Simulation summary

We ran HSE03 on the (110) surface of Ba2AuP (Fm-3m) (16.5 Å film) and found that its CBM depth below vacuum is 2.3 eV.

When FePd4CoPt3 (#8) is calculated with PBEsol, the volume is 14 Å3/atom.